Simulation summary

According to rev-vdW-DF2, Lu2Mg2Rh3Te8 (#166) has a formation energy of -0.71 eV/atom.
At the r²SCANh level, Zn16Si16PN31 (P1) shows a density of 4.87 g/cm³.
According to r²SCAN+rVV10, PbZn31Te32 (P-43m) has a density of 5.73 g/cm³, an energy above competing phases of 22 meV/atom and a cohesive energy of 2.63 eV/atom.
According to DFT-r2SCAN, the (10-11) surface of Ge4TeSe3 (R3m) (remark: may be polar) has a surface energy of 0.26 J/m2.
At the DFT-HSE06 level, Ag3NbS4 (#31) shows a theoretical least direct gap of 2.28 eV and a theoretical band gap with spin-orbit coupling of 2.02 eV.
At the HSE06+D3 level, Cu2AuPS4 (I-4) shows a formation energy of -0.23 eV/atom.
At the r²SCAN+rVV10 level, CsLu2CuTeSe3 (#36) shows a net magnetic moment of 0.00 μB/atom.
According to DFT-r2SCAN, Tm2Rh3Ge (12-32) (#166) has a work function of 3.74 eV.
According to derived from HSE06, and from the study of self-trapping (r²SCAN, with the carrier's self-interaction removed), with any spin-orbit correction, Na8GaAl4HSi6BO26F (#1) has a theoretical band gap, with any spin-orbit shift, less the depth of the self-trapped hole's level of 1.59 eV.
According to DFT-r2SCAN, Ni13Pd4PtIn6N4 (#25) has a shear modulus of 64 GPa and a Young's modulus of 173 GPa.
At the DFT-r2SCAN level, MgPt3 (10-10) (#194) shows a surface energy of 1.62 J/m2.
At the r²SCAN+U level, KWO3 (#221) shows a shear modulus of 125 GPa and a Young's modulus of 313 GPa.
At the DD-r²SCANH with spin-orbit coupling level, ordered Mg0.2Cd0.8O (#12) shows a theoretical band gap of 2.11 eV.
At the DFT-HSE06 level, Ag15Be8AuGe8O32 (#82) shows a theoretical band gap of 1.68 eV.
At the DFT-r2SCAN level, TlMgI3 (001) (#62) (different surface termination) shows a surface energy of 0.18 J/m2.
At the DFT-HSE06 level, Cu2CdSiS4 (#82) shows a theoretical band gap of 2.59 eV. In the lab, Cu2CdSiS4 (orthorhombic, Pmn21) shows a band gap of 2.45 eV.